First-principles data

At the r2SCAN+rVV10 level, La4SnGeTe2 in P2/m shows a bare plasma frequency ω$_{pl}$ of 1.08 eV, a v$_{F}$,rms of 3.57 ×10⁵ m/s, an electrical resistivity times electron MFP of 163 ×10⁻¹⁶ Ω m², a ħω_p,min of 0.98 eV, an ω$_{p}$,max of 1.20 eV and a product of bulk resistivity and mean free path (ρ$_{0λ}$) along the optimal axis of 144 ×10⁻¹⁶ Ω m².
At the r2SCAN level, FeCuAl2 in P4/mmm shows a bare plasma frequency ω$_{pl}$ of 4.22 eV, a v$_{F}$,rms of 4.50 ×10⁵ m/s, an electrical resistivity times electron MFP of 13.3 ×10⁻¹⁶ Ω m², a ħω_p,min of 4.08 eV, an ω$_{p}$,max of 4.47 eV and a product of bulk resistivity and mean free path (ρ$_{0λ}$) along the optimal axis of 12.5 ×10⁻¹⁶ Ω m².